First-principles data

At the r2SCAN meta-GGA level, CuO$_{10}$U$_{3}$ (space group P$\bar{1}$) (at 600 K) shows a frequency below which heat is carried in 100 nm grains (50%) of 53 cm-1 and a frequency below which heat is carried in 100 nm grains (90%) of 418 cm-1.